First-principles data

## (100)-oriented Si slab with a 2×1 reconstruction and every dimer atom singly terminated by Br, one impact of a neutral 50 eV Ar atom, θi = 0°, b = 0.93 Å from Br at +2.1 Å and 0.70 Å from Si at 0 Å relative to the top, T_slab = 0 K, at max force on the projectile
r²SCAN molecular dynamics results
remark: one trajectory, not a mean
force felt by the impacting particle: 61.8 eV/Å
projectile–Br nearest-neighbor distance: 1.50 Å
projectile depth below the topmost host atom (negative if above): -3.00 Å
E_kin of the projectile: 22.53 eV

## fluorinated monoclinic HfO₂(1̄11) surface with 18.3 F atoms per nm², one impact of a neutral 25 eV Ar atom, incident at 75° from the normal, on a line that passes 0.66 Å from F 1.8 Å above the top and 1.29 Å from F 1.0 Å above the top, slab at 0 K, at the moment of the greatest force on the projectile
r²SCAN molecular dynamics results
remark: one trajectory, not a mean
force felt by the impacting particle: 17.4 eV/Å
projectile–F nearest-neighbor distance: 1.72 Å
projectile depth below the topmost host atom (negative if above): -3.02 Å
E_kin of the projectile: 17.79 eV

## Mo(110) with 0.5 ML O in threefold hollows, (2×1), one impact of a neutral 50 eV Ar atom, incident along the normal, on a line that passes 0.97 Å from Mo 0.1 Å below the top and 1.70 Å from Mo at the top, slab at 0 K, at the moment of the greatest force on the projectile
r²SCAN molecular dynamics results
remark: one trajectory, not a mean
force felt by the impacting particle: 70.0 eV/Å
projectile–Mo nearest-neighbor distance: 1.49 Å
projectile depth below the topmost host atom (negative if above): -0.89 Å
E_kin of the projectile: 22.59 eV

## TiN(111), with a full layer of NH in the places of the next N, one impact of a neutral 25 eV Ar atom, incident along the normal, on a line that passes 1.44 Å from H 1.0 Å above the top and 1.54 Å from H 1.0 Å above the top, slab at 0 K, at the moment of the greatest force on the projectile
r²SCAN molecular dynamics results
remark: one trajectory, not a mean
force felt by the impacting particle: 25.9 eV/Å
projectile–Ti nearest-neighbor distance: 1.74 Å
projectile depth below the topmost host atom (negative if above): -0.33 Å
E_kin of the projectile: 3.32 eV

## a-SiO₂, 2.1 –OSiMe3 + 2.1 –OH per nm², one impact of a neutral 25 eV Ar atom, straight down the normal, aimed 1.65 Å off the H atom sitting 1.5 Å above the top and 0.92 Å off the O atom sitting 1.2 Å below the top, slab at 0 K, at the point of strongest force on the projectile
r²SCAN molecular dynamics results
remark: one trajectory, not a mean; a learned potential made the glass
force felt by the impacting particle: 17.8 eV/Å
projectile–O nearest-neighbor distance: 1.77 Å
projectile depth below the topmost host atom (negative if above): 0.10 Å

## free monolayer of h-BN, one impact of a neutral 15 eV Ar atom, incident along the normal, aimed at a point 0.1 Å from the middle of the widest gap between the top atoms, on a line that passes 1.35 Å from N at the top and 1.38 Å from B at the top, slab at 0 K, at the moment of the greatest force on the projectile
r²SCAN molecular dynamics results
remark: one trajectory, not a mean
force felt by the impacting particle: 18.7 eV/Å
projectile–B nearest-neighbor distance: 2.02 Å
projectile depth below the topmost host atom (negative if above): -1.32 Å
E_kin of the projectile: 3.98 eV